Simulation summary

## an adlayer of NO on Ru/Si-terminated CsCl-type RuSi(110), 0.97 nm² cell
optB88-vdW//rev-vdW-DF2 results
remark: not checked against measurements; at best metastable in rev-vdW-DF2; lies above a mixture of thinner and denser layers in rev-vdW-DF2
mean adsorption energy per adsorbate (negative if bound) (13.4 per nm²): -0.90 eV
mean adsorption energy per adsorbate (negative if bound) (14.4 per nm²): -0.90 eV